PBEsol predicts that In₆Ag₃Sr₂ (P6̄2m) has a minimum optical phonon frequency ω_min at the Γ point (imaginary modes negative) of 45.86 cm⁻¹.

r²SCAN predicts that Mn₆MgP₄ (P6̄m2) has a density of states within about 0.4 eV of the Fermi energy of 0.422 states/eV per atom, a near-E_F spin polarization of -0.09 % and a largest local spin magnetic moment μ_spin of 2.870 μB.

TM predicts that a W-on-Ti substitution (WTi) in Ti₂CrGe₂ (P4/mbm) (on 1 of 12 sublattice sites) has a density of states within about 0.4 eV of the Fermi energy of 0.612 states/eV per atom.

HSE06 predicts that a Bi-on-Se substitution (BiSe) in SrSe₂ (C2/c) (on 1 of 16 sublattice sites) has a calculated largest energy gap near the Fermi level of 1.149 eV and a calculated energy gap between occupied and unoccupied states of 0.000 eV.

r²SCAN predicts that Al₂Mg₂CaN₄ (Cm) has a median optical transition energy of 7.490 eV.

HSE06 predicts that a Li-on-Cu substitution (LiCu) in Cu₂MgSbS₄ (I4̄2m) (on 1 of 8 sublattice sites) has a density of states within about 0.4 eV of the Fermi energy of 0.272 states/eV per atom.

r²SCAN gives Nb substituting for Pt in L12 Fe3Pt (Pm-3m) (1 in 8) a density of states within about 0.4 eV of the Fermi energy of 0.884 states/eV per atom, a near-E_F spin polarization of -65.46 %, a total magnetization of the cell of 71.85 μB and a largest local spin magnetic moment μ_spin of 3.066 μB.

r²SCAN gives a neutral vacancy on the vanadium sublattice (v(V)) in VNb₂Hf₂C₅ (R3̄m) (supercell of 40 atoms) a density of states within about 0.4 eV of the Fermi energy of 0.257 states/eV per atom.